Computed values

rev-vdW-DF2 predicts that tetragonal POCl [P4/nmm] (remark: without LO-TO splitting) has a highest-frequency Γ mode without LO–TO splitting of 550 cm^-1.
PET-MAD-S 1.6 (machine-learned potential) gives α-cristobalite GeO<sub>2</sub> [P4<sub>1</sub>2<sub>1</sub>2] (remark: without LO-TO splitting) a highest-frequency Γ mode without LO–TO splitting of 935 cm^-1. In experiments on GeO2 (rutile, P42/mnm), the highest zone-centre phonon is 870 cm⁻¹ (B2g Raman).